Calculated properties

* TiTa2Si2 (No. 127): HSE06 mean density of states in a window of roughly ±0.2 eV centred on E_F 0.190 states/eV per atom
* PdNi2InSb (P3m1), at 5 GPa: GGA-PBEsol mean density of states in a window of roughly ±0.2 eV centred on E_F 0.507 states/eV per atom